First-principles data

compound  space group  system  method  result
tetragonal ZrO<sub>2</sub>  -  +1.5% uniaxial strain along [110], other dimensions held  PBEsol  strain energy per atom 3.452 meV atom⁻¹; stress along the uniaxial loading direction (positive for tension) 6.750 GPa
Nb<sub>2</sub>VTaO<sub>10</sub>  P1  -3% biaxial strain in the (010) plane  PBE  strain energy per atom 16.87 meV atom⁻¹; average in-plane stress (σ<sub>xx</sub> + σ<sub>yy</sub>)/2 (tensile > 0) -6.406 GPa